Rh2IrRuCa4N4 [Fmmm, #69] was studied in PET-MAD-S 1.6 (machine-learned potential), where its incompressibility equals 114 GPa.
Within MACE-MPA-0+D3(BJ) (machine-learned potential), Al2CaTe2Se2 [Pnc2, #30] is found to have an incompressibility of 31 GPa.